First-principles data

| Formula | Space group | System | Functional | Remark | Result |
|---|---|---|---|---|---|
| Ba3NiSi2O8 | C2/c, No. 15 | - | PBE+U | - | highest spin moment of any atom 1.830 μ_B |
| kotoite-type Mn3B2O6 | - | - | r²SCAN | - | highest spin moment of any atom 4.570 μ_B |
| MnAlP2S6 | - | freestanding sheet | GGA-PBEsol | - | highest spin moment of any atom 3.784 μ_B |
| CsKCrO3 | Cmce, No. 64 | - | PBE+U | - | highest spin moment of any atom 1.910 μ_B |
| CoCl2 | - | sheet, +2.4% biaxial strain in its plane | GGA-PBE | - | highest spin moment of any atom 2.522 μ_B; energy difference ΔE with respect to the unstrained lattice 6.333 meV per atom; average in-plane stress (tensile positive) 1.115 N/m |
| Cu3MnFe2O6 | P-1, No. 2 | - | r²SCAN | - | highest spin moment of any atom 4.330 μ_B |
| Ni2HfMnO6 | R3 | - | RPBE | not the ground state | highest spin moment of any atom 2.870 μ_B |
| calcite-type chromium orthoborate | - | - | HSE | - | highest spin moment of any atom 2.932 μ_B |